DFT results

rev-vdW-DF2 gives the splitting of surface-bound CH3CH2I into surface-bound CH2CH2I and H on the rhodium (111) surface already carrying 1.9 cyclopentadienyl ligands per square nanometer (1.57 nm² cell) (remark: this method missed its lab check on clean surfaces' barriers; only an estimate, as no saddle converged; the clean surface's cell may differ in width; further bonds break past the saddle) a difference in gas-referenced transition-state energy between the covered and clean surfaces (covered − clean) of 0.78 eV.

optB88-vdW//rev-vdW-DF2 predicts that the reaction MoCp2Cl2* → MoCpCl2* + (Cp)* on Mo(110) precovered with 14.3 Al per nm² (1.75 nm² cell) (remark: the same calculation in rev-vdW-DF2 missed its lab check on clean surfaces' barriers; the clean surface's value is doubtful; the clean surface was searched harder than the layer; only an estimate, as no saddle converged; it binds differently on the clean surface) has a difference in gas-referenced transition-state energy between the covered and clean surfaces (covered − clean) of 2.32 eV.

rev-vdW-DF2 predicts that CH3OH* dissociation into CH2OH* + H* on the Ir(111) surface at an acac coverage of 1.9 nm⁻² (1.61 nm² cell, acac: acetylacetonate) (remark: this method missed its lab check on clean surfaces' barriers; the clean surface's cell may differ in width) has a difference in gas-referenced transition-state energy between the covered and clean surfaces (covered − clean) of -0.15 eV.

r²SCAN+rVV10//rev-vdW-DF2 predicts that the reaction Ru(C2H5)Cp(CO)2* → Ru(cyclo[CCHCHCHCH])(C2H5)(CO)2* + H* on Ru(10-15) precovered with 1.8 (Cp) per nm² (1.69 nm² cell) (remark: the same calculation in rev-vdW-DF2 missed its lab check on clean surfaces' barriers; it binds differently on the clean surface) has a difference in gas-referenced transition-state energy between the covered and clean surfaces (covered − clean) of 0.19 eV.

RPBE//rev-vdW-DF2 gives the reaction Ru(acac)3* → Ru(acac)2* + acac* on Al-terminated RuAl(100) precovered with 11.2 H per nm² (1.61 nm² cell, acac: acetylacetonate) (remark: the clean surface's value is doubtful) a difference in gas-referenced transition-state energy between the covered and clean surfaces (covered − clean) of -1.80 eV.

r²SCAN+rVV10//rev-vdW-DF2 predicts that the surface reaction Rh(CH2CHCH2)(CO)2* → Rh(CH2CCH2)(CO)2* + H* over MnP-structured RhSi(011), Si-terminated, axes b < a < c, with a preadsorbed I density of 7.6 per nm² (1.58 nm² cell) (remark: the same calculation in rev-vdW-DF2 missed its lab check on clean surfaces' barriers; it binds differently on the clean surface) has a difference in gas-referenced transition-state energy between the covered and clean surfaces (covered − clean) of 3.64 eV.

optB88-vdW//rev-vdW-DF2 gives the dissociation of adsorbed SiH2I2 into adsorbed SiHI2 and H on the Cl-covered, Si-terminated CoSi2(111) surface (9.0 Cl nm⁻²) (1.12 nm² cell) (remark: the same calculation in rev-vdW-DF2 missed its lab check on clean surfaces' barriers; the surface itself rearranges; the layer rearranges into a higher form than its reference, and a lower one may exist; may include a further rebuilding of the surface; the clean surface's value is doubtful) a difference in gas-referenced transition-state energy between the covered and clean surfaces (covered − clean) of 1.74 eV.

r²SCAN+rVV10//rev-vdW-DF2 gives the dissociation of adsorbed SiH2Cl2 into adsorbed SiHCl2 and H on W-covered, Si-terminated tetragonal WSi2(112) (18.5 W nm⁻²) (1.24 nm² cell) (remark: the same calculation in rev-vdW-DF2 missed its lab check on clean surfaces' barriers; the layer is metastable; only an estimate, as no saddle converged; a reactant or product has no intact minimum; it binds differently on the clean surface; further bonds break past the saddle) a difference in gas-referenced transition-state energy between the covered and clean surfaces (covered − clean) of -4.17 eV.

RPBE//rev-vdW-DF2 gives Si2H6* → 2 SiH3* on mixed Ni/Si-terminated NiSi(111) with 8.6 CO/nm² preadsorbed (1.16 nm² cell) (remark: the saddle has no imaginary mode on a rigid slab; the surface itself rearranges; the layer rearranges into a higher form than its reference, and a lower one may exist; DFT didn't follow the whole path; it binds differently on the clean surface) a difference in gas-referenced transition-state energy between the covered and clean surfaces (covered − clean) of 2.35 eV.

r²SCAN+rVV10//rev-vdW-DF2 predicts that the reaction TiCpCl3* + H* → TiCpCl2* + HCl* on Al-terminated Al3Ti(110) precovered with 17.1 H per nm² (1.4 nm² cell) (remark: the same calculation in rev-vdW-DF2 missed its lab check on clean surfaces' barriers; the layer rearranges into a higher form than its reference, and a lower one may exist; the search may have missed a lower arrangement of the layer; the clean surface's value is doubtful; it binds differently on the clean surface) has a difference in gas-referenced transition-state energy between the covered and clean surfaces (covered − clean) of 1.50 eV.

rev-vdW-DF2 gives SiH2Cl2* → SiH2Cl* + Cl* on NbSi2(10-12), Si-terminated, 3.9 N(CH3)2 nm⁻² precoverage (1.53 nm² cell) (remark: this method missed its lab check on clean surfaces' barriers; the barrier may be far too high, as the path may not begin at the reactant's lowest pose; the layer rearranges into a higher form than its reference, and a lower one may exist; getting through the layer probably has a higher barrier; the saddle is mainly another motion than the bond's breaking; it binds differently on the clean surface; further bonds break past the saddle) a difference in gas-referenced transition-state energy between the covered and clean surfaces (covered − clean) of 0.82 eV.

rev-vdW-DF2 predicts that the reaction SiCl4* → SiCl3* + Cl* on Si-terminated tetragonal MoSi2(112) precovered with 3.6 (Cp) per nm² (1.65 nm² cell) (remark: this method missed its lab check on clean surfaces' barriers; the barrier may be too high, as the path starts above the reactants' lowest state; the layer rearranges into a higher form than its reference, and a lower one may exist; the search may have missed a lower arrangement of the layer; the saddle is mainly another motion than the bond's breaking; the clean surface's cell may differ in width) has a difference in gas-referenced transition-state energy between the covered and clean surfaces (covered − clean) of 1.95 eV.